Simulation summary

TaTi<sub>2</sub>Se<sub>4</sub>Te<sub>2</sub> (P3m1, #156), -1% (0001) biaxial strain
functional: r²SCAN+D3(BJ)
strain normal to the (0001) plane: 0.447 %

Ga4NPAs2 (I-42m)
functional: SOGGA11
volume: 18.8 Å³/atom

CsMg3CdBi3 (Pmm2)
functional: MACE-MPA-0 (machine-learned potential)
lowest optical phonon at the zone centre (negative if imaginary): 27.82 cm⁻¹

Ca<sub>2</sub>SeF<sub>2</sub> (P-3m1, #164)
functional: DSH
calculated band gap: 5.06 eV

Co<sub>3</sub>Cu (P6<sub>3</sub>/mmc, #194)
functional: EAM (force field)
shear modulus (Hill average): 65.35 GPa
Young's modulus (Hill average): 174.1 GPa
elastic constant C11: 257.9 GPa
elastic constant C12: 144.9 GPa
elastic constant C13: 106.5 GPa
elastic constant C33: 322.2 GPa

ordered CuIn<sub>0.5</sub>Al<sub>0.5</sub>S<sub>0.5</sub>Se<sub>1.5</sub> (P1, #1)
functional: PBEsol
onset of strong absorption (10 per μm): 1.675 eV
reflectance at 589 nm: 31.27 %
refractive index at 589 nm: 3.075
extinction coefficient at 589 nm: 1.137
refractive index at 193 nm: 2.130
extinction coefficient at 193 nm: 2.209

C4H10Cl2N10Zn (C2/c), at 16 GPa
functional: r²SCAN+rVV10
remark: doubtful
mean electron mass: 2.79 m_e

BaIn (I4/mmm)
functional: r2SCAN
energy of formation: -0.57 eV/atom